At the GGA-PBE level, MgZnO2 [No. 160] shows a cell parameter a of 3.270 Å, a lattice constant c of 15.91 Å, a volumetric mass density of 4.114 g/cc, a ⟨d_NN⟩ of 1.991 Å and a shortest interatomic contact of 1.985 Å.